{"compound": "ordered ZnSe₀.₂₅S₀.₇₅", "space_group": "P-43m, No. 215", "system": "W interstitial defect, an ordered alloy", "method": "DD-RSH-CAM", "distance from the W atom to its nearest neighbour, S (charge +3) [Å]": 2.56, "distance from the W atom to its nearest neighbour, S (charge +2) [Å]": 2.59, "distance from the W atom to its nearest neighbour, S (charge +1) [Å]": 2.60, "distance from the W atom to its nearest neighbour, S (charge -1) [Å]": 2.42}
{"compound": "distorted form of the adsorbate-free c-TaN(100) surface", "system": "C atom (bonded to H, O and 2 C; one of 4 alike) of intact adsorbed Ti(OiPr)4, coverage 0.65 per nm²", "method": "PBEsol ΔSCF on r²SCAN+rVV10 geometries", "remark": "not checked against measurements; the thin slab distorts; the surface is metastable, as it has a lower form; the slab is probably too thin, so it may be 0.4 eV off; the hole is probably overscreened in this small cell", "core-level C 1s binding-energy shift (relative to C bonded to H, O and 2 C in gaseous Ti(OiPr)4, after adding the adsorbate-free surface's work function) [eV]": -1.05}
{"compound": "Cl-terminated Si(100)-(2×1) (one Cl per dimer atom)", "system": "surface Si atom (bonded to 3 Si, and to I of the adsorbate; 1.9 Å below the adsorbate-free surface's top heavy atom) beside reacted TiI4 (split into ClI3Ti (with Cl from the slab, with no bond to the surface) and I (on Si)), coverage 0.85 per nm²", "method": "r²SCAN+rVV10", "remark": "other products may be lower", "shortest bond length Si-Si [Å]": 2.36, "longest bond length Si-Si [Å]": 2.42, "bond length Si-I (to the adsorbate) [Å]": 2.45}
{"compound": "[Hf(H₂P₂O₇)(OH)₂(H₂O)₄](aq)", "system": "capped trigonal prismatic, singlet, ligand bound by 1 phosphoryl O, protonated at phosphoryl O ×2; ligand, in any protonation state: pyrophosphate", "method": "ωB97M-V/SMD//B3LYP-D4 with no outer waters", "Wiberg bond order from Hf to the ligand's phosphoryl O": 0.48, "lowest Wiberg bond order from Hf to hydroxide": 0.81, "highest Wiberg bond order from Hf to hydroxide": 0.84, "lowest Wiberg bond order from Hf to water": 0.34, "highest Wiberg bond order from Hf to water": 0.40}